{"compound": "low-density a-InGaZnO4 model with ρ = 4.75 g·cm⁻³", "system": "O atom (bonded to 2 In and 1 Zn; 3.36 Å from the defect) at an O vacancy (charge 0; the missing O was bonded to 2 In and 1 Ga; nearest metals In at 1.7 Å, Ga at 1.7 Å, In at 1.8 Å, Zn at 3.4 Å and In at 3.8 Å)", "method": "r²SCAN", "remark": "not checked against measurements; a learned potential made the glass; with the core hole its sign may differ", "initial-state O 1s binding-energy shift (relative to its element's mean in the defect-free film) [eV]": -0.44, "initial-state O 1s binding-energy shift (relative to the same atom without the defect) [eV]": -0.07}